DFT results

When chalcopyrite MgSiAs₂ (I4̄2d, No. 122) (temperature: 300, mass of: Mg, mass: 112.4) is calculated with Boltzmann equation in PBEsol, with Mg's mass set to 112.4, the mean lattice thermal conductivity at 300 K by the Boltzmann equation in PBEsol, with one element's mass changed is 6.66 W/(m K), the lattice thermal conductivity in its best direction at 300 K by the Boltzmann equation in PBEsol, with one element's mass changed is 6.98 W/(m K), the lattice thermal conductivity in its worst direction at 300 K by the Boltzmann equation in PBEsol, with one element's mass changed is 6.04 W/(m K), the ratio of the best direction's lattice thermal conductivity to the worst's at 300 K by the Boltzmann equation in PBEsol, with one element's mass changed is 1.16, the mean lattice thermal conductivity with one isotope of each element at 300 K by the Boltzmann equation in PBEsol, with one element's mass changed is 6.90 W/(m K) and the mean width of the phonons, as a share of their frequency, at 300 K by the Boltzmann equation in PBEsol, with one element's mass changed is 0.92 %.